Simulation summary

Task: estimate the B3LYP-D4/C-PCM result for the second transition state in the aqueous cleavage of the B-N bond of B(OH)2-NHBH2 (a cluster model of boron nitride) by water (3 further explicit waters, in pure water, associative path; at this point: 3 H transfers).
Answer: B–N distance to the leaving group 1.598 Å and magnitude of the unstable-mode frequency 1004 1/cm